Calculated properties

Ba24NiHf5O36 (P-3) by r2SCAN meta-GGA => K0 83 GPa
MgCdSe2 (Pna21) by HSE06 hybrid DFT => theoretical smallest direct band-gap energy Eg,dir 2.64 eV, theoretical band-gap energy (incl. SOC) 2.51 eV